First-principles data

When Zn6Zr3HfSc2 [I4mm] (ε_biax = +1% in the (001) plane) is calculated with HSE, the average DOS within approximately ±0.4 eV of the Fermi level is 0.495 states/eV per atom. We ran r²SCAN on Cu4Ni2SiGeO10 [Cm] (+2.25% uniaxial strain along [001], other dimensions held) and found that its average nearest-neighbour interatomic distance is 1.803 Å, its shortest Ni–neighbor distance in the first coordination shell is 2.024 Å and its maximum distance from Ni to its first-shell neighbors is 2.182 Å.